According to SevenNet-0 (machine-learned potential), ZnAl2B6 in P6_3/mmc has a formation energy of 0.10 eV per atom.